With r²SCAN, we obtain for tetragonal Cu$_{6}$AgAuZn$_{4}$ in I4/mmm a V/N of 13.1 Å^3/atom.

With r²SCAN, we obtain for monoclinic Bi$_{3}$SbO$_{2}$S$_{4}$ in Cm (at 1.5 GPa) an electron effective mass of 0.29 m₀.

Calculations on a sheet of Hf4ZrSe10 (+1.5% biaxial strain in its plane) with HISS+SOC yield a CBM depth below vacuum of 4.78 eV.

With HSE06+D3(BJ), we obtain for monoclinic C$_{7}$H$_{5}$IO$_{2}$ in P2$_{1}$ (remark: without LO-TO splitting) an ω$_{max}$(Γ) of 3288 cm⁻¹.